First-principles data

orthorhombic Y$_3$NbO$_7$ in Cmcm, #63 was studied in GGA-PBEsol, where its volume equals 12.8 Å³ per atom.
Hf2TaVS8 in P3m1 was studied in rVV10, where its volume equals 20.9 Å³ per atom.
Rb3MnH6 in Fm-3m was studied in r²SCAN, where its largest spin moment on one atom equals 2.274 μB, its Poisson's ratio (Hill average) equals 0.323, its longitudinal speed of sound in a polycrystal equals 3.488 km/s, its transverse speed of sound in a polycrystal equals 1.784 km/s and its elastic Debye temperature equals 234.2 K.
Within r²SCAN, tetragonal Co$_2$Pt$_2$Ni$_3$Al$_7$ in P4/mmm, #123 (-1% biaxial strain parallel to (001)) is found to have a density of states within about 0.4 eV of the Fermi level of 0.405 states/eV per atom.
Within MACE-MPA-0 (machine-learned potential), Pb2Sc2O5 in C2/m is found to have a shear modulus (Hill average) of 31.05 GPa, a Young's modulus (Hill average) of 81.01 GPa, a Poisson's ratio (Hill average) of 0.305, a longitudinal speed of sound in a polycrystal of 4.062 km/s, a transverse speed of sound in a polycrystal of 2.153 km/s and an elastic Debye temperature of 283.8 K.
Within DFT-LDA, trigonal HfTi$_2$Te$_6$ in P-31m, #162 (remark: doubtful: the average over energy may be far from the value at the Fermi level itself, and can even change the other way) is found to have a density of states within about 0.2 eV of the Fermi level of 0.490 states/eV per atom.
Within MACE-MPA-0 (machine-learned potential), tetragonal Zn$_7$InN$_2$ in P4/mmm, #123 is found to have a volume of 14.8 Å³ per atom.
monoclinic Zn$_2$HgO$_3$ in C2/m, #12 was studied in optB88-vdW (remark: doubtful: it includes the strain energy of another functional's geometry), where its energy of formation equals -1.22 eV per atom.